mTASK run on KNaPdSe₂ [Cmc2₁], substitutional silver impurity at the palladium site, 1 out of 6 finished: net spin magnetic moment per cell = 1 μB, maximum site-projected spin moment = 0.196 μB
r²SCAN+D3(BJ)-ATM run on Bi5SbTe9 [P3m1], Zr substituting for Bi (site 4 of 5), 1 in 15 (remark: doubtful: the moment doesn't fit the electron count, so bands are partly filled on this k-mesh) finished: net spin magnetic moment per cell = 0.869 μB, maximum site-projected spin moment = 0.486 μB
r2SCAN run on magnesium acetylide (MgC₂) [P4₂/mnm], substitutional ruthenium impurity at the magnesium site, 25% Ru doping (remark: doubtful: the moment doesn't fit the electron count, so bands are partly filled on this k-mesh) finished: net spin magnetic moment per cell = 1.2 μB, maximum site-projected spin moment = 0.948 μB
r²SCAN+D3(BJ) run on Cu2As2ClF9 [P1], middle pair (remark: not the ground state) finished: net spin magnetic moment per cell = 4 μB, maximum site-projected spin moment = 0.787 μB
optB88-vdW run on W6PCl17 [Imm2], neutral W vacancy (8-fold site), 24-atom cell finished: net spin magnetic moment per cell = 0.000 μB, maximum site-projected spin moment = 0.001 μB
PBEsol run on strontium selenite (SrSeO₃) [Pnma], substitutional iron impurity at the selenium site, 1 out of 8 finished: net spin magnetic moment per cell = 4 μB, maximum site-projected spin moment = 2.679 μB
r²SCAN+rVV10 run on barium indate (Ba₂In₂O₅) [C2/c], substitutional zinc impurity at the indium site, 1 out of 8 finished: net spin magnetic moment per cell = 1 μB, maximum site-projected spin moment = 0.477 μB
PBEsol run on Ba₂SrCl₆ [Immm], substitutional scandium impurity at the strontium site, 1 out of 4 finished: net spin magnetic moment per cell = 1 μB, maximum site-projected spin moment = 0.782 μB
PBEsol run on CsSnF₂Br [Cm], neutral vacancy on the fluorine sublattice, cell size N_atoms = 35 finished: net spin magnetic moment per cell = 1 μB
r²SCAN+D3(BJ) run on SiSTe [P-1], Sb substituting for Si, 1 in 12 (remark: doubtful) finished: net spin magnetic moment per cell = 0.996 μB
PBEsol run on CsGaBr4 [Pnma], neutral Br vacancy (site 1 of 3), 24-atom cell finished: net spin magnetic moment per cell = 1 μB, maximum site-projected spin moment = 0.270 μB
TASK run on magnesium orthosilicate (Mg₂SiO₄) [P-3m1], substitutional gallium impurity at the silicon site, 1 out of 6 finished: net spin magnetic moment per cell = 0.995 μB, maximum site-projected spin moment = 0.192 μB
mBEEF run on Bi₂Se₃O₁₀ [C2/c], substitutional bromine impurity at the selenium site (4-fold site), 1 out of 6 finished: net spin magnetic moment per cell = 1 μB, maximum site-projected spin moment = 0.096 μB
PBEsol run on cadmium diarsenide (CdAs₂) [I4₁22], substitutional chromium impurity at the cadmium site, 1 out of 16 finished: net spin magnetic moment per cell = 3.985 μB, maximum site-projected spin moment = 3.520 μB
r²SCAN+D3(BJ) run on AgCu₂BiF₈ [I-4], neutral antisite silver on the copper sublattice (site 2 of 2), cell size N_atoms = 24 finished: net spin magnetic moment per cell = 4 μB, maximum site-projected spin moment = 0.761 μB
PBEsol run on akimotoite (magnesium metasilicate), substitutional iron impurity at the silicon site, 12.5% Fe doping finished: net spin magnetic moment per cell = 2 μB, maximum site-projected spin moment = 1.634 μB
HSE06 run on ordered Mg₀.₅Zn₀.₅S [P3m1], substitutional gold impurity at the magnesium site, 1 out of 9 finished: net spin magnetic moment per cell = 1 μB
r2SCAN run on Ca₃SnF₂ [Cmcm], substitutional sodium impurity at the calcium site (4-fold site), 1 out of 12 finished: net spin magnetic moment per cell = 1 μB, maximum site-projected spin moment = 0.173 μB
HSE06 run on In₃Ga₄P₄As₃ [R3m], substitutional tin impurity at the phosphorus site (next to 4 In), 1 out of 12 (remark: doubtful) finished: net spin magnetic moment per cell = 0.000 μB, maximum site-projected spin moment = 0.000 μB
r²SCAN+D3(BJ) run on IrAlF₆ [R-3], neutral vacancy on the fluorine sublattice, cell size N_atoms = 32 finished: net spin magnetic moment per cell = 1 μB, maximum site-projected spin moment = 0.537 μB
N12 run on lithium niobate (LiNbO₃) [Pm], substitutional fluorine impurity at the oxygen site (2-fold site), 1 out of 18 (remark: doubtful) finished: net spin magnetic moment per cell = 0.338 μB, maximum site-projected spin moment = 0.052 μB
r2SCAN run on silica (SiO₂) [P1], substitutional iron impurity at the silicon site (site 4 of 4), 1 out of 8 finished: net spin magnetic moment per cell = 4 μB, maximum site-projected spin moment = 3.088 μB
r2SCAN run on SrVSi2O7 [P21/m], Al substituting for V, 1 in 4 finished: net spin magnetic moment per cell = 2 μB, maximum site-projected spin moment = 0.549 μB
PBEsol run on ilmenite-type zinc metatitanate [R-3], substitutional hafnium impurity at the zinc site, 25% Hf doping finished: net spin magnetic moment per cell = 1.998 μB, maximum site-projected spin moment = 0.513 μB
LDA run on HfZrS₃Te [P2/m], substitutional antimony impurity at the hafnium site (4-fold site), 1 out of 4 (remark: doubtful) finished: net spin magnetic moment per cell = 0.001 μB, maximum site-projected spin moment = 0.000 μB
LDA run on Cs2PtHgBr6 [I4/mmm], neutral Br vacancy (next to 1 Pt), 30-atom cell finished: net spin magnetic moment per cell = 0.983 μB, maximum site-projected spin moment = 0.363 μB
MVS run on Y4AlSiNO8 [P21/c], C substituting for N, 1 in 4 finished: net spin magnetic moment per cell = 1.006 μB, maximum site-projected spin moment = 0.365 μB
PBEsol run on K₂NaInI₄ [P2/m], neutral vacancy on the potassium sublattice (site 1 of 2), cell size N_atoms = 32 finished: net spin magnetic moment per cell = 1 μB, maximum site-projected spin moment = 0.317 μB
MS0 run on KNa₂ScBr₆ [R3], substitutional zirconium impurity at the scandium site, 1 out of 4 finished: net spin magnetic moment per cell = 0.999 μB, maximum site-projected spin moment = 0.738 μB
SOGGA run on ilmenite-type zinc metagermanate, substitutional gold impurity at the germanium site, 1 out of 8 finished: net spin magnetic moment per cell = 0.999 μB, maximum site-projected spin moment = 0.361 μB
BEEF-vdW run on PbReF₆ [R-3], neutral rhenium self-interstitial, cell size N_atoms = 32 finished: net spin magnetic moment per cell = 9 μB, maximum site-projected spin moment = 2.441 μB
vdW-DF2 run on Lu₂C₃N₆ [R32], substitutional germanium impurity at the nitrogen site, 1 out of 18 finished: net spin magnetic moment per cell = 1.002 μB, maximum site-projected spin moment = 0.220 μB